{"formula": "CsMg2I5", "sg": "No. 5", "xc": "GGA-PBEsol", "remark": "without LO-TO splitting", "highest zone-center phonon [cm⁻¹]": 296}
{"formula": "Zr3NbMg2C2", "sg": "No. 156", "xc": "HSE06", "remark": "without LO-TO splitting", "highest zone-center phonon [cm⁻¹]": 601}